Calculated properties

Crystal  Symmetry  System  Method  Remark  Result
TiB2  No. 191  Cd diffusion by exchange with a vacancy, on Ti's site, paired with a vacancy of Ti  r²SCAN  -  QTAIM charge of Cd in the ground-state configuration 0.76 e; magnetic moment of Cd in the lowest-energy state 0 μB; ΔV_rel (ground state) 5.1 Å³; nearest cadmium-boron separation in the lowest-energy state 2.37 Å; nearest cadmium-titanium separation in the lowest-energy state 2.94 Å
VN  No. 187  Cd diffusion by exchange with a vacancy, on V's site, paired with a vacancy of V  r²SCAN  a structure wasn't relaxed in its final electronic state  QTAIM charge of Cd in the ground-state configuration 0.99 e; magnetic moment of Cd in the lowest-energy state 0.01 μB; ΔV_rel (ground state) 5.8 Å³; nearest cadmium-nitrogen separation in the lowest-energy state 2.16 Å; nearest cadmium-vanadium separation in the lowest-energy state 2.64 Å
MoC  No. 187  Cd diffusion by exchange with a vacancy, on Mo's site, paired with a vacancy of Mo  r²SCAN  -  QTAIM charge of Cd in the ground-state configuration 0.71 e; magnetic moment of Cd in the lowest-energy state 0 μB; ΔV_rel (ground state) 3.7 Å³; nearest cadmium-carbon separation in the lowest-energy state 2.29 Å; nearest cadmium-molybdenum separation in the lowest-energy state 2.95 Å
CdTe  -  (V_Te + V_Te) complex, charge 0  r²SCAN  -  QTAIM charge of a single Cd atom 1.4 Å away from the defect centre 0.27 e; avg. Bader charge (2 Te sites, 3.2 Å from defect center) -0.62 e; avg. Bader charge (2 Cd sites, 3.8 Å from defect center) 0.38 e; QTAIM charge of a single Cd atom 3.9 Å away from the defect centre 0.42 e; avg. Bader charge (2 Cd sites, 4.4 Å from defect center) 0.56 e; avg. Bader charge (2 Cd sites, 5.1 Å from defect center) 0.59 e
HfC  Fm-3m  Cd migration by the interstitial mechanism  r²SCAN  -  Bader charge on Cd at the saddle point 0.28 e; Cd magnetic moment at the saddle point 0 μB; saddle-point relaxation volume 28.6 Å³; shortest Cd-C interatomic distance at the saddle point 1.99 Å; shortest Cd-Hf interatomic distance at the saddle point 2.30 Å
Mo2C  Pbcn  Cd migration by the vacancy mechanism, on Mo's site, paired with a vacancy of Mo, axes a < c < b  r²SCAN  -  QTAIM charge of Cd in the ground-state configuration 0.52 e; magnetic moment of Cd in the lowest-energy state 0 μB; ΔV_rel (ground state) -1.3 Å³; nearest cadmium-carbon separation in the lowest-energy state 2.39 Å; nearest cadmium-molybdenum separation in the lowest-energy state 2.73 Å
Ti2CN  No. 141  Cd_N, an ordered alloy  r²SCAN  -  Bader charge on Cd -0.32 e; magnetic moment on the Cd atom 0 μB; relaxation volume 17.9 Å³; minimum Cd-Ti distance 2.43 Å; minimum Cd-C distance 3.02 Å; minimum Cd-N distance 3.05 Å